Formula	Space group	Case	Method	Remark	Result
amorphous Ga-Zn mixed oxide with a molar Ga-to-Zn ratio of 1:2	-	11 O atoms (those within 4 Å of the defect) at interstitial H (charge -1; as H on metal; nearest metals Zn at 1.7 Å, Ga at 1.7 Å, Ga at 2.7 Å, Zn at 2.8 Å and Zn at 3.1 Å)	r²SCAN	not checked against measurements; a learned potential made the glass; usually not the lowest form at this charge; without the cell's charged background, about 0.2 eV higher per unit of positive charge	mean initial-state O 1s core-level shift (CLS) in binding energy vs. the same atoms without the defect -0.08 eV
copper	Fm-3m	cleavage along a (100) plane doped with Ga at Cu sites, Γ_Ga = 3.92 nm⁻² (1 per 4 primitive 2D cells), cell charge q = 0, cut between atomic planes spaced by 1.79 Å, post-cleavage state with Ga on the geometry-optimized surface	r²SCAN	-	q_Bader(Ga) 0.17 e; closest Ga-Cu contact 2.529 Å; Ga height above the topmost host atom 0.10 Å
amorphous In-Zn mixed oxide with a molar In-to-Zn ratio of 5:1	-	Zn atom (bonded to 4 O; to 5 O without the defect; 3.13 Å from the defect) at an O vacancy (charge 0; the missing O was bonded to 4 In; nearest metals In at 1.9 Å, In at 2.3 Å, In at 2.5 Å, In at 2.7 Å and Zn at 3.1 Å)	r²SCAN	such values missed their lab check; a learned potential made the glass; it may ionize in a larger cell	zinc-67 quadrupolar coupling C_Q 45.2 MHz; quadrupole asymmetry parameter η 0.48
ZnF2 (101) surface	-	reaction Zn(acac)* + F* + Hacac(g) → Zn(acac)2* + HF(g) at a top Zn atom (originally bonded to 5 F), surface area of 1.32 nm² per cell	RPBE//r²SCAN+rVV10	not checked against measurements; a state may be metastable	reaction energy for uptake of the ligand 1.06 eV
H interstitial (H_i) near the interface, o-Hf0.5Zr0.5O2(100) on a-SiO2	-	1.8 Å from interface 1 in a-SiO2, bonded to 1 O for q = +1 and to 1 Si for q = -1	TASK	one site in one model; a metastable level in HSE06; the H stays a proton, with its electrons on the stack's own atoms; its depth differs with its charge; the same calculation in HSE06 missed its lab check	(+1/0) charge transition level above the VBM of orthorhombic Hf0.5Zr0.5O2 5.05 eV; (0/-1) charge transition level above the VBM of orthorhombic Hf0.5Zr0.5O2 1.83 eV
α-cristobalite SiO2(101) with a surface OCH3 density of 4.9 nm⁻²	-	etch step (*O)3Si(OCH3) + HF(g) + NH3(g) → (*O)2SiF(OCH3) + *OH + NH3(g) (HF breaking the Si-O back bond, with NH3 as the proton's relay), simulation cell of 1.63 nm²	HSE06-D3(BJ)//r²SCAN+rVV10 with a CCSD(T) cluster correction	not checked against measurements	total binding energy of the two coadsorbed reactants relative to the free molecules and surface (negative if bound) -0.93 eV; ΔE_rxn with reactants and products at infinite separation 0.51 eV; reaction energy from separated reactants to adsorbed products 0.03 eV
amorphous In-Ga-Zn-O (In:Ga:Zn = 1:2:1)	-	Ga atom (bonded to 4 O and 1 H; to 4 O without the defect; 1.80 Å from the defect) at an O vacancy holding one H (charge -1; as H on metal; the missing O was bonded to 1 In and 2 Ga; nearest metals Ga at 1.9 Å, Ga at 1.9 Å, Zn at 3.0 Å, Ga at 3.1 Å and Ga at 3.2 Å)	HSE06 on r²SCAN geometries	such values missed their lab check; a learned potential made the glass; it may ionize in a larger cell; metals trap two of the electrons, and in HSE06 such forms are almost never as stable as charge +1; includes a lasting rearrangement of the glass	⁷¹Ga C_Q 14.2 MHz
m-hafnium oxide	-	tungsten–lanthanum defect pair (W_Hf–La_Hf), charge +2, spin 1/2, about C1 symmetry, nucleus: O with 1 O at 2.09 Å and 4 Hf at 2.19 to 2.56 Å, with the most spin	HSE06	-	¹⁷O HFC principal value Aii (lowest in magnitude) 8.38 MHz; ¹⁷O HFC principal value Aii (second largest in magnitude) 9.45 MHz; ¹⁷O principal hyperfine coupling constant (largest in magnitude) -237 MHz; core-polarization contribution to the ¹⁷O isotropic hyperfine coupling constant 70.5 MHz
wurtzite gallium nitride	-	iron–boron defect pair (Fe_Ga–B_Ga), lowest-energy configuration for each charge state	r²SCAN	not checked against measurements	lowest eigenvalue of the elastic dipole tensor in charge state 0 (positive for lattice expansion) -15.8 eV; median of the three elastic dipole tensor eigenvalues for the defect with charge 0 (positive when the crystal tends to expand) -15.6 eV; elastic dipole tensor, max. principal value (q = 0, > 0 for expansion) -14.1 eV
(Ca, Zr) co-substituted perovskite BaTiO3 (2 Ca on Ba sites and 2 Zr on Ti sites per 8 formula units)	-	a single stress-free quasirandom cell with Cm symmetry, pseudocubic lattice constants a ≤ b ≤ c	r²SCAN+rVV10	this method missed its lab check; the cell is polar, so this may be a frozen ferroelectric's response; its symmetry isn't settled	soft-mode frequency ωs in the a direction 110 cm^-1; soft TO mode frequency for E ∥ b 110 cm^-1; frequency of the soft mode polarized along c 110 cm^-1; relative weight of the soft mode in the phonon part of the permittivity (E ∥ a) 0.10; soft-mode fraction of the ionic dielectric constant along b 0.10; Δε_soft/ε_ion along c 0.10
an As dangling bond (backed by three Ga) near the interface of HfO2 on GaAs(110)	-	1.2 Å into the GaAs from interface 2, the lower (110) face of GaAs against HfO2, total charge 0, reaction: As• + H2O → As-OH + H	r²SCAN+rVV10	one path at one site in one model; the released atom ends up bonded, not free; an end point may not be fully relaxed; the end is hardly a minimum; not checked against measurements	final-state energy on the reaction path, measured from the unreacted neutral dangling bond and isolated H2O 1.11 eV
the aqueous cleavage of the Sc-O bond of ScCl2(H2O)-OSc(OH)2(H2O) (a cluster model of Sc2O3) by H2O2 (keeping its O-O bond)	-	3 further explicit waters, etchant at 1 mol/L, an alternative to the lowest path found, a path on which the metal first binds the new group	LC-ωPBE-D3(BJ)/SMD//B3LYP-D4	this method missed its lab check; the metal has fewer neighbors than in many solids, so may react far more easily than its film; the metal may hold too few waters; ωB97M-V's barriers on metals are below measured ones; forms with a further bridge, which can be much lower, were left out	overall free-energy barrier ΔG‡ (25 °C, largest climb from the reactants or any earlier minimum) 51.4 kJ mol⁻¹
the reaction CH3CH(CH3)OH* → CH3CH(CH3)O* + H* on Rh(111) precovered with 9.9 F per nm²	-	1.01 nm² cell	RPBE//rev-vdW-DF2	-	reaction barrier measured from the adsorbed reactant 1.66 eV; change in transition-state energy from the clean surface, with both energies relative to the gas 0.40 eV
Ge dangling bond backed by two Si and one Ge near the interface of SiO2 on relaxed Si0.75Ge0.25(001)	-	0.9 Å into the Si0.75Ge0.25 from interface 1, total charge 0, reaction: Ge• + HCl → Ge-Cl + H	RPBE	one path at one site in one model; the released atom ends up bonded, not free; an end point may not be fully relaxed; more than one step, with one saddle converged; the path dips below its end; the products have a lower arrangement; not checked against measurements	activation energy of the reverse reaction 0.29 eV
beta-Ga2O3	C2/m	Mg on Ga's site next to N on O's site, charge +3, spin 1/2, on the O site with 3 Ga at a mean 1.91 Å and the Ga site with 6 O at a mean 2.00 Å, about C1 symmetry, nucleus: N with 2 O at 1.34 Å and 1 Ga at 2.17 Å, part of the defect and with the most spin	HSE06	-	p-projected spin magnetization within the atom's PAW sphere 0.457 electrons
monoclinic zirconia	-	carbon–carbon defect pair (C_O–C_O), -1 charge state, spin-1/2, at O sites with 4 and 3 Zr neighbors at average distances of 2.21 and 2.09 Å respectively, near-C1 symmetry	r²SCAN on HSE06 geometries	this charge is never the stable one	combined contribution of all carbon atoms to the net spin magnetisation 0.54 electrons; combined contribution of all oxygen atoms to the net spin magnetisation 0.16 electrons; combined contribution of all zirconium atoms to the net spin magnetisation 0.30 electrons
iodine transfer to the surface (TaI2* → TaI* + I*) on Al-terminated Al3Ta(110) with an initial Al adatom density of 17.2 nm⁻²	-	in-plane cell area 1.4 nm²	optB88-vdW//rev-vdW-DF2	this method puts whole depositions too far uphill; the surface itself rearranges; an adsorbed state may be short-lived; the products may have a lower form, or attract	ΔE_rxn (species adsorbed separately) 0.42 eV
4H-silicon carbide	-	silicon–nitrogen defect pair (Si_C–N_C), 4H polytype, charge 0, spin 1/2, on the hexagonal site of C and the quasi-cubic site of C, about Cs symmetry, nucleus: Si with 4 C at 1.88 Å, 4.92 Å from the atom with the most spin	r²SCAN on HSE06 geometries	this charge is never the stable one	Voronoi atomic spin population ρ 0.005 electrons
Si dangling bond back-bonded to three Si atoms near the HfO2/Si(001) interface	-	0.7 Å into the Si from interface 2, the lower (001) face of Si against HfO2, total charge 0, reaction: Si-H → bare Si + H on a nearby anion	HISS + transition-state theory with a kT/h prefactor	one path at one site in one model; the same calculation in HSE06 missed its lab check	lg(kf/s⁻¹), ZPE-corrected, at 125 °C -4.6; lg(kf/s⁻¹), ZPE-corrected, at 400 °C 2.8
bare (0001) surface of β-Si3N4	-	reaction WF5* → WF4* + F* (further dissociation; following WF6 → WF5* + F*; the grafted W is bonded to three N of the surface), A = 1.50 nm² per surface cell	r²SCAN+rVV10	the starting surface has a lower form	Bader net atomic charge on the reacting Si atom, transition state 3.06 e; Bader net atomic charge on the reacting N atom, transition state -2.38 e; Bader net atomic charge on the reacting W atom, transition state 2.95 e; Bader net atomic charge on the reacting F atom, transition state -0.73 e
Ge(001) 2×1 surface without co-adsorbates	-	reaction Ga(C2H5)2* → GaC2H5* + H* + C2H4(g) (β-hydride elimination; the group's β H atom goes to a surface Ge atom that is three or more bonds from its site) at the two atoms of one dimer (Ge-Ga(C2H5)2 and Ge-H), A = 2.56 nm² per surface cell	transition-state theory on RPBE//r²SCAN+rVV10	not checked against measurements; the surface rearranged as it relaxed	log k (base 10, s⁻¹), 300 °C 4.6; log k (base 10, s⁻¹), 400 °C 5.8; log k (base 10, s⁻¹), 500 °C 6.7
amorphous In-Ga-Zn oxide (In:Ga:Zn = 1:3:6)	-	Ga atom (bonded to 4 O at 1.83 to 1.94 Å), defect-free, quenched sample 8	HSE06 on r²SCAN geometries	such values missed their lab check; a learned potential made the glass	⁷¹Ga C_Q -11.4 MHz
Ru(0001) (clean)	-	band of the antisymmetric deformation of CH3 bonded to O (2 modes per cell) at the reacting site before the step OMe* → H2C=O* + H* (earlier: OMe is adsorbed alone), in-plane cell area of 1.0 nm²	GGA-PBEsol	not checked against measurements	integrated IR absorption intensity per cell, polarised along the surface normal 0.0 km/mol
magnesium oxide	Fm-3m	hafnium substitutional on magnesium, total spin moment of 1 μB in the +1 charge state and 2 μB in the 0 charge state	r²SCAN	this method missed its lab check	charge-state transition level (1+/0) referenced to the VBM 5.52 eV; charge-state transition level (1+/0) under the CBM 0.17 eV
Si(100)-(2×1) with the dangling bond of every dimer atom saturated by one F	-	C atom (in C4F5; bonded to 2 C, and to Si of the surface) of reacted hexafluorobutadiene (split into C4F5 (on Si) and F (on Si)), θ = 0.85 nm⁻²	r²SCAN ΔSCF on r²SCAN+rVV10 geometries	not checked against measurements; other products may be lower	C 1s CLS vs. gaseous C4F6 (C bonded to 2 C and F) -3.39 eV; initial-state part of the C 1s shift (relative to C bonded to 2 C and F in gaseous C4F6) -1.24 eV; final-state (screening) part of the C 1s shift (relative to C bonded to 2 C and F in gaseous C4F6) -2.15 eV
isolated Ag adatom on Pt(111) under 1.5% biaxial tensile strain	-	-	transition-state theory on r²SCAN+rVV10 with PBEsol's prefactor	not checked against measurements; the slab's magnetism may be an artefact; only a scale, as the barrier is under 3 kT	jump rate per path along the easiest diffusion direction at 400 °C 1.6e+11 s⁻¹
amorphous-phase InGaZnO4	-	reaction Ga-O + NH3 → Ga-NH2 + H-O of one molecule with one Ga-O bond, at a representative 1.84 Å Ga–O bond, with the attacked Ga coordinated by 4 O, and the leaving O by 2 Ga and 1 Zn at 118° and 122° to that bond	r²SCAN+rVV10	barely checked against measurements; a learned potential made the glass; other bonds change too; probably about 0.2 eV too low, to judge by coupled cluster on molecules; the search is unsure in glasses with a metal; the attacked bond doesn't fully break	TS energy (relative to the isolated molecule and bare glass) 2.06 eV
interstitial H near the interface of amorphous SiO2 on monolayer MoS2	-	0.4 Å into the monolayer MoS2 from interface 2, bonded to 1 O at charge +1, bonded to 1 S at charge -1	HISS	one site in one model; includes a wider rearrangement of the stack; the same calculation in HSE06 missed its lab check	defect level (+1/-1) above the valence band edge of monolayer MoS2 1.95 eV
freestanding rutile-type TiO2 (P42/mnm) nanosheet with (001) faces and a thickness of 10 cation layers	-	cell: 2×2, cell area: 84 Å², HF uptake: 4 per face per cell	r²SCAN+rVV10	not checked against measurements; sensitive to the arrangement of H; the k-mesh can miss a band edge	depth of the bulk conduction band minimum below the mean vacuum level of the two faces 5.30 eV
oxidation of the Ge–H bond in the SiGe cluster model GeH(SiH3)2–H by HO2⁻ in water	-	oxidation in a single elementary step, 1 molar etchant, 3 more waters included explicitly	LC-ωPBE-D3(BJ)/SMD//B3LYP-D4	this method missed its lab check; the change with temperature is unreliable; ωB97M-V's barriers for Ge and SiGe are far above those from measured etch rates	decadic logarithm of the Eyring–Polanyi rate per bond in s⁻¹ at 80 °C with etchant at 1 mol dm⁻³ -11.2
niobium	Im-3m	freestanding (110) thin film (t = 0.7 nm), slab of 3 atomic layers, ordered F adlayer (6.4 atoms/nm²) on the top surface, 300 K, transport along [1-1-1]	RPBE on rescaled r²SCAN geometries	not checked against measurements	width-normalized ballistic conductance 9.28 G₀/nm; area-specific ballistic conductance G_bal/A 1.02 ×10¹⁵ S/m²; ballistic conductance per area normalized to the bulk value 0.553; conductivity ratio σ/σ_bulk assuming equal, constant relaxation times 0.405; ballistic conductance relative to the clean film along the same crystal direction 0.712
amorphous In-Ga-Zn-O (In:Ga:Zn = 2:1:2)	-	O atom (neighbours Ga at 1.89 Å (which has 4 O), Zn at 1.97 Å (4 O), Zn at 2.01 Å (4 O), In at 2.25 Å (6 O); 3.89 Å from the defect) at an O vacancy (charge +2; the missing O was bonded to 1 In, 1 Ga and 1 Zn; nearest metals Zn at 2.7 Å, Zn at 2.7 Å, Ga at 2.8 Å, In at 3.1 Å and Ga at 3.6 Å)	HSE06 on r²SCAN geometries	such values missed their lab check; a learned potential made the glass; includes a lasting rearrangement of the glass; the sign means little, as η is near 1	C_Q(¹⁷O) -1.79 MHz; quadrupole asymmetry parameter η 0.91